rSCAN gives a two-dimensional structure of nickel dibromide a total magnetic moment per atom of 0.7 μB per atom.

DFT (PBEsol) predicts that CoPd in P-6m2 (1 + 1 superlattice) (remark: doubtful) has a N(E) within ~0.4 eV of E_F of 1.096 states/eV per atom and a near-E_F spin polarization of -71.61 %.

DFT (r2SCAN) gives LiLaCdSbAs in Pmmm (1 + 1 superlattice) a density ρ of 6.269 g cm⁻³, a mean nearest-neighbour distance of 2.890 Å, a lattice parameter a of 4.214 Å, a b-axis lattice constant of 6.670 Å, a lattice parameter c of 8.574 Å and an avg. distance from As to its 5 NNs of 2.829 Å.

PW91 predicts that ScVGaAs in Pmn21 has a theoretical band gap E_g of 0.0 eV.